| Formula | Symmetry | System | Theory | Remark | Result |
|---|---|---|---|---|---|
| CaTiCu2Ge | #119 | on the lattice of CaTiIr2Ge | DFT (r2SCAN) | doubtful | ρab (phonon-limited, 300 K) 98.94 uOhm cm; phonon contribution to the c-axis resistivity at 300 K 259.4 uOhm cm; EPC constant λ 0.346; mean free path of electrons at 300 K 3.299 nm |
| Cd2OS | #156 | at 1 GPa | hybrid DFT (HSE06) | - | lowest zone-center optical phonon frequency (negative if imaginary) 46.01 cm⁻¹ |
| Mg6Ag2Pd | #164 | on the lattice of Mg6Rh2Pd | DFT (PBEsol) | - | bulk resistivity at room temperature 4.1 uOhm cm |
| SrMgPtGe2 | #119 | +2.25% biaxial strain in the (001) plane, other dimensions held | DFT (r2SCAN) | - | lowest zone-center optical phonon frequency (negative if imaginary) 59.78 cm⁻¹ |
| NbAu5 | #65 | - | MACE-MPA-0 (machine-learned potential) | doubtful: it relaxed to a cell whose proportions differ from the given one's by over 8% | lowest zone-center optical phonon frequency (negative if imaginary) 52.61 cm⁻¹ |
| Na3LuBrCl5 | #1 | - | HISS | - | bulk modulus 21 GPa |
| Cd2ZrO4 | Imma | on the lattice of Mg2ZrO4 | vdW-DF3-opt2 | - | calculated energy gap 1.94 eV |
| BaSrBr2I2 | #74 | - | DFT (r2SCAN) | - | electron effective mass m* 0.49 m0 |